Calculations on GaAlPSb (space group #25) with PBE0 (remark: doubtful: the step to a band edge, which was taken from another method's bands, may not hold here) yield a computed minimum vertical band gap of 1.781 eV. Calculations on Ba3HfZr2O9 (space group #65) (+3% biaxial strain in the (001) plane, other dimensions held) with DFT (PBE) yield a computed minimum vertical band gap of 3.347 eV.